Computed values

According to DD-r2SCANH, Li incorporated on the Al sublattice in beta-aluminium titanate (site fraction 1/12) has a calculated E_LUMO − E_HOMO of 0.747 eV, a total magnetization of the cell of 2 μB and a maximum local spin moment of 0.718 μB. According to HSE06, TaMnFeSn in F-43m has a calculated largest energy gap near the Fermi level of 1.350 eV and a calculated E_LUMO − E_HOMO of 1.350 eV. At the BEEF-vdW level, monoclinic BaSrV4Mo2O16 in C2/m shows a maximum local spin moment of 1.252 μB. At the GW (G0W0@r2SCAN) level, Co incorporated on the Ga sublattice (4-fold site) in monoclinic Ga4VO8 in C2/m (site fraction 1/8) (remark: doubtful) shows a calculated largest energy gap near the Fermi level of 1.733 eV. According to PBEsol, tetragonal FeNi6Ag in P4/mmm has a density of states within about 0.4 eV of the Fermi energy of 1.040 states/eV per atom, a spin polarization around the Fermi energy of -52.21 % and a maximum local spin moment of 2.783 μB. According to vdW-DF-C09, a (110) slab of cubic RuCuAl2 in Fm-3m (d_slab = 8.4 Å) (remark: doubtful: it includes the strain energy of another functional's geometry) has a specific surface energy of 1.90 J m-2. According to PBEsol, the (10-10) surface of RhCoPt2 in R-3m (7.8 Å film) has an electron work function of 5.25 eV. According to r2SCAN, a (100) slab of monoclinic V5Al2 in C2/m (d_slab = 9.1 Å) has an electron work function of 3.91 eV. At the HSE06 level, a (001) slab of cubic SnN2 in Pa-3 (d_slab = 10.2 Å) shows an electron affinity of 3.34 eV. According to PBEsol+DMFT, cubic ZrV3N4 in Pm-3m has a largest paramagnetic-state d-shell local moment at long times of 0.915 μB, a largest instantaneous d-shell moment m_inst of 1.937 μB and a quasiparticle mass renormalisation of 2.217. At the PBEsol level, vanadium incorporated on the Si sublattice (site 2 of 2) in monoclinic silicon dioxide (SiO2) in C2/c (site fraction 1/18) shows a calculated E_LUMO − E_HOMO of 0.137 eV. According to r2SCAN+SOC, a (11-20) slab of trigonal RuIrPd in P3m1 (d_slab = 5.4 Å) has an electron work function of 4.85 eV. At the r2SCAN+D3(BJ) level, a (101) slab of tetragonal V2RhPd2 in I4/mmm (d_slab = 8.0 Å) (remark: doubtful) shows a magnetic moment of 0.34 Bohr magnetons per atom. At the MACE-MPA-0 (machine-learned potential) level, the (100) surface of Zr2BN in Cmcm (8.3 Å film) shows a specific surface energy of 2.54 J m-2. According to PET-OMat-S (machine-learned potential), a (001) slab of iron metagermanate clinopyroxene in C2/c (d_slab = 10.0 Å) has a specific surface energy of 0.99 J m-2. At the PBEsol+DMFT level, a (11-20) slab of trigonal BaCuTeO6 in P312 (d_slab = 10.3 Å) shows a calculated energy gap of 0.52 eV. At the r2SCAN level, BaSrAl4S8 in C222 shows a cell volume per atom of 24.7 Å³ per atom. According to PBEsol, hexagonal IrCo6 in P-6m2 has an elastic stiffness coefficient c13 of 130.8 GPa, an elastic stiffness coefficient c33 of 438.9 GPa, an elastic stiffness coefficient c44 of 108.0 GPa, a maximum local spin moment of 1.675 μB and a VRH Poisson's ratio of 0.284. According to SCAN+rVV10, a (101) slab of tetragonal lithium chloride (LiCl) in P42/mnm (d_slab = 10.1 Å) has an electron affinity of 1.41 eV. At the rVV10 level, monoclinic Hf2SeTe3 in Pm shows a cell volume per atom of 30.2 Å³ per atom. At the HSE06 level, Y5Ag in P4/mmm shows a calculated energy gap of 0.00 eV. At the r2SCAN+rVV10 level, neutral antisite Zn on the Mg sublattice (site 2 of 2) in rhombohedral Mg2Cd2Zn3O7 in R3m (42-atom cell, μi = μi(pure element)) shows a formation energy of 2.38 eV. According to vdW-DF2, a neutral Ge vacancy (next to 1 Ni and 6 Pt) in RuPt4NiGe4 in Amm2 (30-atom cell, from the pure elements) (remark: doubtful: it includes the strain energy of another functional's geometry) has a formation energy of -0.08 eV. According to LDA, tetragonal ScMo2In4 in I4/mmm has a ΔHf of 0.00 eV/atom.